{"compound": "individual Ni adatom on Ir(111) at +1.5% (tensile) in-plane biaxial strain", "method": "r²SCAN+rVV10", "remark": "functionals disagree on its spin", "d_min(adatom–Ir) at the saddle point of the lowest-energy hopping path [Å]": 2.36, "transition-state height above the clean surface's topmost atom, for the lowest-barrier hop [Å]": 1.85, "Bader charge at the transition state for the most favourable hop [e]": 0.35, "size of the adatom's Hirshfeld spin moment at the activated state of the easiest hop [Bohr magnetons]": 1.02}
{"compound": "wurtzite AlN", "space_group": "P63mc", "system": "Zr on Al's site next to Zr on Al's site, charge -1, spin 1/2, about Cs symmetry, nucleus: Al with 4 N at 1.80 to 1.92 Å, 3.2 Å from the atom with the most spin, mean of 2 alike", "method": "DD-PBE0 on HSE06 geometries", "remark": "the isotropic part lacks core polarization", "isotropic hyperfine parameter a for ²⁷Al [MHz]": 22.5, "²⁷Al anisotropic hyperfine constant b (A∥ = a + 2b) [MHz]": 1.42}
{"compound": "Mg and Zr co-doped wurtzite AlN (16.7% and 16.7% of cation sites, respectively)", "system": "(0001) thin film, in-plane biaxial strain +2%, one Al32Mg8Zr8N48 quasirandom supercell, homogeneous ferroelectric switching along the path through the planar h-BN-like configuration", "method": "HSE06 on r²SCAN+rVV10 geometries", "remark": "not checked against measurements", "energy barrier to polarisation reversal, ΔE_b [meV per formula unit]": 136.9}
{"compound": "short-circuited Rh(110)/HfO2(001)/Rh(110) capacitor with a polar Pca2_1 film", "system": "monodomain ferroelectric 8 cation layers thick, fcc Rh strained to be commensurate with it, sharp interfaces, zero of polarization at cubic fluorite", "method": "r²SCAN+rVV10", "remark": "not checked against measurements", "second in-plane principal strain ε_2 of the electrode lattice-matched to the film (tension positive) [%]": -2.7, "electrode ε_1 (higher principal value, matched to film, tensile +) [%]": -1.0}